Computed values

crystal  space group  case  functional  quadrupole coupling eQVzz/h of ²⁷Al [MHz]  net spin on the atom (in its Voronoi cell) [electrons]
wurtzite AlN  P63mc  Be on Al's site next to Sc on Al's site, charge 0, spin 1/2, about C1 symmetry, nucleus: Al with 4 N at 1.87 to 1.90 Å, 1.88 Å from the atom with the most spin, the lower in isotropic coupling's size of 2 such  DD-PBE0 on HSE06 geometries  5.03  -0.001
α-Al$_{2}$O$_{3}$  No. 167  Mg replacing Al paired with N replacing O, charge 0, spin 1, about C1 symmetry, nucleus: Al with 5 O at 1.83 to 1.96 Å and 1 N at 1.93 Å, 1.93 Å from the atom with the most spin  PBEsol on HSE06 geometries  -4.23  0.004